Simulation summary

## orthorhombic Sc4ZrAl (Cmmm, orthorhombic)
r²SCAN results
ΔHf: -0.1 eV per atom